DFT results

| crystal | space group | method | maximum polar-mode LO frequency ω_LO [cm⁻¹] |
|---|---|---|---|
| molybdenum oxytrifluoride | Cm, monoclinic | r2SCAN+U+rVV10 and HSE06 | 960 |
| spinel MgSc2Te4 | - | r2SCAN and r2SCAN+rVV10 | 276 |
| TlSmP2Se6 | P2_1, monoclinic | r2SCAN and r2SCAN+rVV10 | 506 |
| gadolinium orthogallate | Pnma, orthorhombic | DFT-PBEsol | 623 |